Simulation summary

We ran r2SCAN ΔSCF on the nearest metal to an H on metal at an O vacancy holding two H (charge +2) in amorphous InGaO_x (In/Ga = 2/1) (remark: not checked against measurements; a learned potential made the glass; without the cell's charged background, about 0.2 eV higher per unit of positive charge; some sites include a lasting rearrangement of the glass) and found that its core-level Ga 2p binding-energy shift (relative to its element's mean in the defect-free film, mean over 5 sites where that is Ga) is 0.31 eV, its core-level Ga 2p binding-energy shift (relative to its element's mean in the defect-free film, lowest of 5 sites where that is Ga) is -0.01 eV and its core-level Ga 2p binding-energy shift (relative to its element's mean in the defect-free film, highest of 5 sites where that is Ga) is 0.59 eV.
When SiI(OCH3)3 + HI → SiI2(OCH3)2 + CH3OH (gas-phase protonolysis) is calculated with ωB97X-D3(BJ), the Si-I distance (new bond in the first product) is 2.42 Å, the Si-I Mayer bond order (new bond in the first product) is 1.14, the Hirshfeld charge on the Si in the first product is 0.38 e, the H-O distance (new bond in the second product) is 0.96 Å and the H-O Mayer bond order (new bond in the second product) is 0.98.
When breakdown of N2 already adsorbed on mixed aluminum/ruthenium-terminated RuAl(110) into 2 adsorbed nitrogen atoms is calculated with optB88-vdW//rev-vdW-DF2 (remark: not checked against measurements), the reaction energy (each species adsorbed separately) is -0.81 eV.
When the reaction F* + BF2* → BF3 (ligand's removal by a reducing agent's fragment; following BF3 → BF2* + F*; the grafted B is bonded to two Co of the surface) on bare Co(0001) (0.84 nm² cell) is calculated with r2SCAN+rVV10 (remark: not checked against measurements), the reaction energy (to the separated products) is -0.03 eV, the reaction energy (to the adsorbed products, before desorption) is -0.26 eV and the desorption energy of the gaseous product is 0.22 eV.
We ran PBE0-D3(BJ) on r2SCAN+rVV10 geometries on the reaction La-O + CH3OH → La-OCH3 + H-O of one molecule with one La-O bond in a-La2Si2O7 (at one 2.36 Å bond picked for a low transition state, with the attacked La bonded to 6 O, and the leaving O to 1 Si and 2 La at angles of 101° and 165° to the bond) (remark: not checked against measurements; a learned potential made the glass; other bonds change too; the search is unsure in glasses with a metal) and found that its energy of the molecule beside the bond before it reacts (relative to the free gas and the empty glass) is -1.01 eV.
When AlH(CH3)Cl adsorbed on Al/Cu-terminated θ-CuAl2(101) is calculated with RPBE//rev-vdW-DF2 (remark: the same calculation in rev-vdW-DF2 missed its lab check), the adsorption energy (negative if bound) is -0.78 eV and the formation energy (against Al(s), CH4(g), HCl(g) and H2(g)) is -0.77 eV.
We ran PBEsol on HSE06 geometries on Tc_Si in β-silicon nitride (space group P6_3/m, #176) (charge 0, spin 1/2, about Cs symmetry, nucleus: Si with 4 N at 1.71 to 1.75 Å, 3.27 Å from the atom with the most spin, mean of 2 alike) (remark: the isotropic part lacks core polarization) and found that its isotropic ²⁹Si hyperfine coupling a is -27.9 MHz and its axial ²⁹Si hyperfine coupling b (A∥ = a + 2b) is -1.78 MHz.
When bulk InAs (F-43m) in which 1.56% of the indium sites are occupied by mercury (impurity density 2.8×10²⁰ cm⁻³) (periodic array of neutral dopants, at the undoped r2SCAN+rVV10 lattice, no spin-orbit coupling) is calculated with TASK on r2SCAN geometries (remark: not checked against measurements), the Fermi level below the valence band edge (undoped host with as many holes in jellium) is 0.119 eV.